Calculated properties

r2SCAN+rVV10 gives AuBr3 in P21/c a main component V$_{zz}$ of the bromine EFG tensor of 69.79 10²¹ V/m², a field-gradient asymmetry (V$_{xx}$ − V$_{yy}$)/V$_{zz}$ at the Br nucleus of 0.07, a ⁷⁹Br NQR frequency of 260.7 MHz and a quadrupole coupling constant (QCC) of bromine-79 of 520.9 MHz.
r2SCAN+rVV10 predicts that PtAg$_{2}$Br$_{6}$ in P$\bar{3}$ has a main component V$_{zz}$ of the bromine EFG tensor of 51.63 10²¹ V/m², a field-gradient asymmetry (V$_{xx}$ − V$_{yy}$)/V$_{zz}$ at the Br nucleus of 0.23, a ⁷⁹Br NQR frequency of 194.3 MHz and a quadrupole coupling constant (QCC) of bromine-79 of 385.4 MHz.
r2SCAN+rVV10 with spin-orbit coupling gives PtNbNBr4 in P4 (element: Br) a main component V$_{zz}$ of the bromine EFG tensor of 43.08 10²¹ V/m², a field-gradient asymmetry (V$_{xx}$ − V$_{yy}$)/V$_{zz}$ at the Br nucleus of 0.40, a quadrupole coupling constant (QCC) of bromine-79 of 321.5 MHz and a ⁷⁹Br NQR frequency of 164.9 MHz.
r2SCAN gives AlTeBr$_{3}$Cl$_{4}$ in P2$_{1}$3 (element: Br) a main component V$_{zz}$ of the bromine EFG tensor of 63.14 10²¹ V/m², a field-gradient asymmetry (V$_{xx}$ − V$_{yy}$)/V$_{zz}$ at the Br nucleus of 0.02, a quadrupole coupling constant (QCC) of bromine-79 of 471.3 MHz and a ⁷⁹Br NQR frequency of 235.7 MHz.